Calculated properties

| Compound | Symmetry | Case | Theory | Remark | Result |
|---|---|---|---|---|---|
| a free-standing (100) film of 10 cation layers cut from rutile (P42/mnm) TiO2 | - | bare | r²SCAN+rVV10 | not checked against measurements | surface stress σs parallel to the 2.95 Å side of the cell (+ tensile, − compressive) 1.65 N/m; tension-positive surface stress at right angles to the cell's 2.95 Å side -1.52 N/m; magnitude of the surface shear stress along the 2.95 Å cell edge 0.06 N/m |
| H-covered amorphous InGaZnO4 (15.5 H/nm², initially bare) | - | reaction H(g) → H(surface), 1.16 nm² cell | RPBE//r²SCAN+rVV10 | not checked against measurements; a rebuilt layer, which a real surface needn't reach; electrons probably enter the slab's conduction band, so it's sensitive to the cell and method; one patch of a glass that a learned potential made | avg. reaction energy, zero to current coverage -2.50 eV |
| monoclinic HfO2 | - | Ti_i, charge -1, spin 1/2, about C1 symmetry, nucleus: Hf with 7 O at 2.10 to 2.30 Å and 1 Ti at 2.51 Å, 2.51 Å from the atom with the most spin | PBEsol on HSE06 geometries | - | Voronoi spin population of the atom 0.066 electrons |
| diamond-cubic Ge | - | As_i, charge -1 | r²SCAN | rough, as an atom is too loosely held to be harmonic | minimum principal value of the onsite force-constant tensor Φii of the arsenic atom 6.4 eV/Å²; on-site force constant of As along the intermediate principal axis 9.9 eV/Å²; on-site IFC of As (stiffest axis) 16.3 eV/Å² |
| Cd | P63/mmc | slip by 1/3[-12-10] on the (10-11) plane | r²SCAN | - | modulus of the Burgers vector for this slip 2.962 Å |
| cleavage of surface-bound AlBr into adsorbed Al and Br atoms on the Al-terminated (110) facet of Al3Ti | - | - | optB88-vdW//rev-vdW-DF2 | the same calculation in rev-vdW-DF2 missed its lab check | activation energy from the adsorbed reactant 0.61 eV; apparent activation energy relative to the gas-phase reactant -1.41 eV |
| bare Ru(0001) surface | - | HfI4 adsorbed on a full inhibitor layer of acetylacetone (enol) (bound by Hacac → C5H7O2* + ½ H2; 2.5 per nm²), less one molecule per cell,, 1.57 nm² cell, gas at 10 Pa | transition-state theory on optB88-vdW//r²SCAN+rVV10 | not checked against measurements; with estimated vibrations | log10 θeq of the intact molecule at 250 °C, neglecting reactions 0.0 |
| pristine amorphous Al2O3 | - | inhibitor layer of (dimethylamino)trimethylsilane (bound by SiMe3(NMe2) → SiC4H12N* + CH3*), 1.11 nm² cell | rev-vdW-DF2//r²SCAN+rVV10 | r2SCAN+rVV10 missed its lab check on layers' densities and losses; one more molecule would fit; one patch of a glass that a learned potential made | mean reaction energy of the molecules added between 0 and 0.9 per nm² -2.39 eV; mean reaction energy of the molecules added between 0.9 and 1.8 per nm² -0.61 eV |
| pristine Cu(111) | - | Cl atom (in Al2Cl5; bonded to Al; one of 2 alike) of reacted Al2Cl6 (split into Al2Cl5 (on Cu) and Cl (on Cu)), coverage 1.14 per nm² | RPBE ΔSCF on r²SCAN+rVV10 geometries | not checked against measurements; other products may be lower | Cl 2p3/2 binding energy shift relative to Cl bonded to Al in gas-phase Al2Cl6 (work function of the adsorbate-free surface added) -2.93 eV |
| one W atom on free-standing monolayer 1H-WSe2 with a vacancy of one W and three of its Se neighbours (cut from the upper face) | - | at the transition state for passing through | r²SCAN+rVV10 | - | deformation energy of the sheet 2.11 eV |
| polar orthorhombic (Pca21) HfO2 with Gd on 3.12% of the cation sites and F on 1.56% of the anion sites | - | stress-free, one quasi-random Hf31GdO63F cell, lowest unconstrained path found for polarization reversal in 32 formula units | LDA | not checked against measurements | polarization switching barrier 57.1 meV per formula unit |
| interstitial H in a non-crystalline In-Ga-Zn mixed oxide (In:Ga:Zn = 2:3:1 by moles of metal) | - | mean over O sites bonded to 1 In + 2 Ga + 1 Zn | r²SCAN | a learned potential made the glass; not checked against measurements | relative site energy versus the average O site (q = +1) 0.17 eV |